Computed values

reaction CH3CH(O)CH2N(CH2)CH2* → CH3CH(O)CH2NCH2* + CH2* on Ni-terminated δ-Ni2Si(100) (axes b < a < c) by harmonic transition-state theory on r²SCAN+rVV10//rev-vdW-DF2 (remark: the same calculation in rev-vdW-DF2 missed its lab check on barriers) -> lg(k_fwd/s⁻¹) at 200 °C 0.4, lg(k_fwd/s⁻¹) at 300 °C 2.6, lg(k_fwd/s⁻¹) at 400 °C 4.3, log10 of the reverse rate coefficient in s⁻¹ per surface site at 300 °C, for unit coverages of the reacting species 2.5